Calculated properties

| crystal | case | functional | remark | initial-state Ga 1s binding-energy shift (relative to its element's mean in the defect-free film) [eV] | initial-state Ga 1s binding-energy shift (relative to the same atom without the defect) [eV] |
|---|---|---|---|---|---|
| amorphous phase of InGaZnO$_{4}$ (3 K/ps quench) | Ga atom (bonded to 4 O; 3.33 Å from the defect) at interstitial H (charge -1; as a hydroxyl; nearest metals Ga at 2.4 Å, In at 2.5 Å, In at 2.8 Å, In at 3.2 Å and Zn at 3.3 Å) | r2SCAN | not checked against measurements; a learned potential made the glass; it may ionize in a larger cell; metals trap two of the electrons, and in HSE06 such forms are almost never as stable as charge +1; includes a lasting rearrangement of the glass; without the cell's charged background, about 0.2 eV higher per unit of positive charge; with the core hole its sign may differ | -0.29 | 0.11 |